Compound, Case, Theory, Remark, Result
baddeleyite-type HfO2, "H_i-C_O associate, charge +1, at a 3-fold site of O, C1 symmetry, local vibrational mode: the 2nd highest of 3, a bend or wag of H across its bond to C", RPBE at r2SCAN's lattice, -, harmonic wavenumber ν̃ 1329 cm⁻¹
"Si(111), with one H on each top Si atom", "gain peak (mostly the antisymmetric deformation of CH3 bonded to Si) in the infrared difference spectrum (after less before, reacting groups only, field normal to the surface, 20 cm-1 line width) of the step Si-H* + SiMe3(NMe2) → Si-SiMe3* + HNMe2, 1.2 nm² cell", r2SCAN+rVV10, the product may have lower forms, band position (harmonic approximation) 1452 cm⁻¹
α-cristobalite SiO2(101) with 4.9 single silanols per nm², "band of the antisymmetric C-H stretch of CH3 bonded to In (4 modes per cell) at the reacting site after the step O-H* + InMe3 → O-InMe2* + CH4, 1.6 nm² cell", r2SCAN+rVV10, such values missed their lab check in r2SCAN+rVV10; the product may have lower forms, mean harmonic wavenumber weighted by IR intensity 3130 cm⁻¹; Morse-corrected vibrational frequency 3003 cm⁻¹; harmonic frequency with H replaced by D 2317 cm⁻¹
(0001) surface of β-Si3N4 bearing 6.0 NH2 and 6.0 NH per square nanometer, "band of the rock of NH2 bonded to Hf and Si (mixed with the twist of NH2 bonded to Hf and Si; one mode per cell) at the reacting site before the step N-HfCl3* + NH3 → N-HfCl2(NH2)* + HCl (earlier: HfCl4 binds at N-H and loses Cl as HCl), cell area 1.5 nm²", DFT-PBEsol, "such values missed their lab check in r2SCAN+rVV10; less sure, as it couples to atoms that were held", band position (harmonic approximation) 826 cm⁻¹